Calculated properties

HfFe2Al (space group P4/mmm, tetragonal) (P4/mmm ordering, 67% unlike pairs) was studied in TM (remark: doubtful), where its spin polarisation near the Fermi level equals -46.53 %. Within GGA-PBEsol, Rh4NiCu5 (space group P3m1, trigonal) (biaxial ε∥ = -1%, (0001) plane) is found to have a spin polarisation near the Fermi level of -13.47 %, a largest spin moment on one atom of 0.642 μB, an energy relative to the unstrained cell of 3.371 meV/atom and a mean in-plane stress, positive in tension of -4.646 GPa. Fe2Co2Al3Si (space group P4/mmm) (P4/mmm order with 8% unlike pairs) was studied in N12 (remark: doubtful: the run may have ended in a false, metastable or unconverged electronic or spin state), where its spin polarisation near the Fermi level equals -19.61 %. Eu2MgZnAl6 (space group C222, orthorhombic) (biaxial ε∥ = +1.5%, (100) plane) was studied in HSE, where its spin polarisation near the Fermi level equals -1.29 %, its largest spin moment on one atom equals 6.987 μB, its energy relative to the unstrained cell equals 4.008 meV/atom and its mean in-plane stress, positive in tension equals 1.904 GPa.